Calculated properties

Ti(CH3)Cl adsorbed on Si/Ti-terminated C54-TiSi2(131) (axes a < b < c) / rev-vdW-DF2 / Ti-Cl bond length within the adsorbate 2.37 Å